{"formula": "Mo(acac)3 adsorbed on Mo(110) precovered with 4.6 CH3 per nm²", "case": "1.75 nm² cell, acac: acetylacetonate", "xc": "rev-vdW-DF2", "longest Mo-O bond length in the adsorbate [Å]": 2.12, "longest C-O bond length in the adsorbate [Å]": 1.42}